First-principles data

When SrBiZr7O16 in P1 is calculated with r2SCAN, the ΔH_f is -3.42 eV per atom. When Zr2TaC2 in C2/c is calculated with PBEsol, the theoretical density is 8.92 g/cm³, the energy above the lowest-energy combination of other phases is 34 meV/atom and the total DOS at the Fermi energy is 0.36 per eV per atom. We ran RPA, on RPBE's structures on the hexagonal AlPdY (10-11) surface in P-62m and found that its ΔE_H* (RPA) is -0.70 eV. We ran HSE06 on BeZn3Te4 in I-42m and found that its calculated VBM–CBM gap is 2.73 eV. When the MgAg2SiS4 (001) surface in I-42m is calculated with r²SCAN+rVV10, the surface energy σ is 0.53 J/m². When ZnCa5O6 in C2/m is calculated with HSE06, the calculated direct band gap is 5.16 eV. We ran r2SCAN on CuRu4Ta3 in Pmmm and found that its theoretical density is 13.98 g/cm³, its energy above the lowest-energy combination of other phases is 7 meV/atom, its cohesive energy is 6.97 eV per atom and its total DOS at the Fermi energy is 0.27 per eV per atom. We ran r²SCAN+rVV10 on the WSn4Hg3Ag8Se16 (011) surface in P1 (remark: may be polar) and found that its surface energy σ is 0.36 J/m². When PaMnSi2 in Cmcm is calculated with r²SCAN+rVV10, the net magnetic moment μ is 0.00 μ_B/atom. We ran r²SCAN+rVV10 on CdInAlS4 in I-4 and found that its shear modulus is 18 GPa and its E is 47 GPa. We ran r2SCAN on the InPd7Ge2 (100) surface in I4/mmm and found that its electron work function is 4.63 eV. When CuBaSeF in P4/nmm is calculated with HSE06, the calculated direct band gap is 2.54 eV. As measured, it has a band gap of 3.0 eV (P4/nmm, 298 K, bulk, undoped). When a neutral O vacancy in MgTa2O6 in P42/mnm is calculated with r2SCAN, the change in total supercell magnetisation on introducing a vacancy is 0.00 Bohr magnetons. We ran r²SCAN+rVV10 on SnPb3Te4 in R-3m and found that its ΔH_f is -0.43 eV per atom. We ran r2SCAN on CuKO in Cmcm and found that its net magnetic moment μ is 0.00 μ_B/atom. When the Be8Cd15AgO24 (-131) surface in P1 is calculated with r2SCAN (remark: may be polar), the surface energy σ is 0.95 J/m².